Calculated properties

monoclinic Ba₄As₂ClI (space group P2/m, monoclinic), neutral arsenic interstitial (Asᵢ), pure-element reservoirs, 32-atom supercell / r2SCAN / ΔEf 0.9 eV